Calculated properties

Crystal, System, Method, Remark, ¹⁷O QCC (C_Q) [MHz]
amorphous In-Ga-Zn oxide (In:Ga:Zn = 2:3:1), "O atom (bonded to 1 In and 2 Ga; 3.49 Å from the defect) at an O vacancy (charge 0; the missing O was bonded to 1 In and 2 Ga; nearest metals In at 1.6 Å, Ga at 1.8 Å, Ga at 2.1 Å, In at 2.9 Å and In at 3.6 Å)", LAK on r²SCAN geometries, such values missed their lab check; a learned potential made the glass, -3.26